Computed values

amorphous SiO2 on amorphous InGaZnO4, Si atom (bonded to 4 O at 1.59 to 1.63 Å; 2.7 Å from the defect's centre; 2.2 Å into the amorphous SiO2 from the interface) at an O vacancy (charge +2; 3.0 Å into the amorphous SiO2 from the interface) in a stack by r2SCAN ΔSCF on HSE06 geometries (remark: atoms' shifts narrowly missed their lab check; one small model of the interface; includes a wider rearrangement of the stack; atoms move off their sites; the frozen core made Si's shifts 12% too large in test molecules; not converged with the cell's size) → silicon 2p binding energy minus its average over the interior of the amorphous SiO2 lacking the defect 0.78 eV
the gas-phase reaction Si(OMe)3(OEt) → Si(OH)(OMe)3 + C2H4 by ωB97M-V//PBE0-D3(BJ) (remark: not checked against measurements) → one-step enthalpy of the transition state relative to the reactants at 298 K 259.9 kJ/mol, ΔG‡ (298 K, 1 bar), one step 260 kJ/mol, ΔG‡ (500 K, 1 bar), one step 259 kJ/mol, ΔG‡ (700 K, 1 bar), one step 258 kJ/mol
B-Ta2O5 (C2/c), Ru on Ta's site by DD-RSH-CAM → E_ZPL (electron capture, initial charge 0) 2.84 eV, Franck–Condon shift for electron capture at charge 0 0.88 eV, mean phonon energy Eph for capture of an electron by the 0 charge state 93 meV, lower bound on the Huang–Rhys factor S for electron capture in charge state 0 9.4, classical electron capture barrier for charge state 0 1.09 eV, PL peak position for radiative electron capture by the 0 charge state 1.96 eV
*CH3C(N)NC(CH2)CH2O → *CH3C(N)NC(CH2)CHO + *H over Cu(111) by r2SCAN+rVV10//rev-vdW-DF2 (remark: the same calculation in rev-vdW-DF2 missed its lab check) → intrinsic activation energy of the surface step, from the adsorbed reactant 0.93 eV
the gas-phase dissociative electron attachment e⁻ + Si2H5(NiPr2) → NiPr2 + Si2H5⁻, parent molecule: (diisopropylamino)disilane by r2SCAN-D4//ωB97X-D3(BJ) (remark: not checked against measurements) → 0 K thermochemical limit for the reaction 1.54 eV
amorphous Al2O3 with 7.2 OH per nm², reaction O-[C3H7Cl2Si]* + MoO2Cl2 → O-MoOCl2(O[C3H7Cl2Si])* at a full inhibitor layer of trichloro(propyl)silane (bound by Si(nPr)Cl3 + H* → SiC3H7Cl2* + HCl; 2.7 per nm²), less one molecule per cell,, 1.11 nm² cell by rev-vdW-DF2//r2SCAN+rVV10 (remark: not checked against measurements; from a constrained structure, not a true saddle; one patch of a glass that a learned potential made; the slab has a lower form) → TS energy relative to separated reactants 0.05 eV, activation energy Ea referenced to the adsorbed state 0.97 eV
clean (100) surface of TiN, reaction Ru(tmm)(CO)3 → Ru(tmm)(CO)2* + CO* (Ru(tmm)(CO)3 = tricarbonyl(trimethylenemethane)ruthenium) at a full inhibitor layer of 1-hexyne (bound by BuCCH → C6H9* + ½ H2; 5.6 per nm²), 1.78 nm² surface unit cell, gas-phase pressure of 10 Pa by transition-state theory on optB88-vdW//r2SCAN+rVV10 (remark: not checked against measurements; a higher saddle may lie on the way; a spectator ligand has slipped on or left its metal; an unconfirmed saddle; its electronic state is in doubt; the inhibitors move aside, over an unknown barrier; with estimated vibrations) → activation energy of the reaction from the adsorbed state, from the local Arrhenius slope at 250 °C 2.63 eV, lg(k/s⁻¹) for the reaction starting from the adsorbed state, 250 °C -14.1, base-10 logarithm of the per-site forward rate in s⁻¹ at 250 °C, assuming no reverse reaction -23.6
amorphous In-Ga-Zn oxide (In:Ga:Zn = 4:1:1), O atom (neighbours Ga at 1.82 Å (which has 4 O), In at 2.11 Å (6 O), In at 2.34 Å (6 O)), defect-free, quenched sample 3 by LAK ΔSCF on r2SCAN geometries (remark: not checked against measurements; a learned potential made the glass) → ΔBE(O 1s) relative to the O mean in the defect-free film -0.15 eV